First-principles data

Calculations on CdSO4·H2O in P21/c, #14 (300 K) with DFT (r2SCAN) yield a four phonon percent of heat carrying phonons scattering of 10 and a tunnelling percent of conductivity of 19.
Calculations on ordered SrTe0.8S0.2 in I4/mmm, #139 with HSE06 with spin–orbit coupling yield a undoped Seebeck coefficient (a, 900 K) of -279 μV/K and a undoped Seebeck coefficient (c, 900 K) of -1037 μV/K.
With r2SCAN with HSE06 band edges, we obtain for a Ba self-interstitial in BaAs2O6 in C2/c, #15 (remark: further charges may be stable) a zero phonon line (electron capture at charge +1) of 2.51 eV, a relaxation energy (electron capture at charge +1) of 1.60 eV, a mean phonon energy (electron capture at charge +1) of 58 meV, a lower bound on the Huang Rhys factor (electron capture at charge +1) of 27.6, a classical barrier to nonradiative capture (electron capture at charge +1) of 0.13 eV and an emission peak if radiative (electron capture at charge +1) of 0.91 eV.
With G0W0@r2SCAN, plus r2SCAN's shift by spin-orbit coupling, we obtain for PbVO2(SeO3)F in Pbca, #61 (using the r²SCAN-relaxed structure) a calculated band gap of 4.65 eV. In experiments on PbVO2(SeO3)F (orthorhombic), the band gap is 2.69 eV.
With r2SCAN+rVV10, we obtain for Bi2Te3 on MoSi2N4 an interface dipole of 0.137 eV.
With DFT (r2SCAN), we obtain for the 193Ir Mössbauer effect in IrPd2In4 in I4/mmm, #139 a quadrupole splitting (Ir) of 0.16 mm/s, a field gradient Vzz (Ir) of 1.01 ×10²¹ V/m² and a field gradient's asymmetry (Ir) of 0.00.
Calculations on α-silicon nitride-structured Si3N4(10−10) with an Al(111) overlayer with r2SCAN+rVV10 (remark: this method failed its lab check) yield a work of separation of 2.05 J/m², a work of adhesion (at most twice the metal's surface energy) of 2.05 J/m² and a contact angle of 30 degrees.
With r2SCAN with spin–orbit coupling, we obtain for ZrMnCo2Ir2Al2 in P-4m2, #115 an orbital moments (spins along a, Co) of 0.020 μB and an orbital moments (spins along a, Ir) of -0.010 μB.
With DFT (r2SCAN), we obtain for Ag2HgRhF8 in P2/m, #10 a spin wave stiffness of 217 meV Å² and an exchange stiffness of 0.49 pJ/m.
With r2SCAN+rVV10 with HSE06 band edges, we obtain for cubic GaN(111)A on SiC(111)B (F-43m), fit 3 (remark: not checked against measurements) a valence offset (film less substrate) of -0.18 eV and a conduction offset (film less substrate) of 0.60 eV. Measurements on the interface of GaN with SiC find a valence band offset of 0.48 eV (in size, (0001) face, type II, capacitance-voltage). Measurements on the interface of SiC with GaN find a conduction band offset of 0.62 eV (in size, on 6H-SiC, type-II).
Calculations on hole transport in Na2CaP4O12 in P4/nbm, #125 with r2SCAN with spin–orbit coupling yield a Seebeck coefficient at 300 K (doping 1e+21 per cm³) of 47 μV/K.
Calculations on ZrMnSn in P63/mmc, #194 with r2SCAN with spin–orbit coupling yield an orbital moments (spins along c, Zr) of -0.014 μB, an orbital moments (spins along c, Mn) of 0.027 μB, an orbital moments (spins along c, Sn) of 0.001 μB, an orbital moments (spins along a, Zr) of -0.014 μB, an orbital moments (spins along a, Mn) of 0.014 μB and an orbital moments (spins along a, Sn) of 0.002 μB.